First-principles data

rev-vdW-DF2//r2SCAN+rVV10 run on AlN(10-10), with one OH on each top Al and one H on each top N, etch step *NH + HF(g) → F (on 1 Al) + *NH-H (HF splitting its H-F bond), 0.93 nm² cell (remark: not checked against measurements; the surface is metastable, as it has a lower form) finished: intrinsic activation energy (relative to the adsorbed reactant) = 1.81 eV, transition-state energy relative to the separated reactants = 1.09 eV, activation barrier in the reverse direction = 0.14 eV
HSE06-D3(BJ)//r2SCAN+rVV10 run on a-SiO2 (4.1 F/nm²), etch step (*O)3SiF + CHF3(g) → (*O)2SiF2 + *OCHF2 (CHF3 breaking the Si-O back bond), cleavage of the 1.64 Å bond of the Si initially coordinated by F at 1.56 Å and O at 1.61, 1.62 and 1.64 Å, cell area 1.45 nm² (remark: r2SCAN+rVV10 missed its lab check on barriers; a lower path may exist; one patch of a glass that a learned potential made; one site of one small amorphous model; the surface is metastable, as it has a lower form) finished: energy barrier from the adsorbed reactants to the transition state = 3.13 eV, transition-state energy relative to the separated reactants = 2.81 eV, backward activation energy E_a,b = 4.08 eV, overall forward barrier (maximum energy rise between any two states in reaction order) = 3.13 eV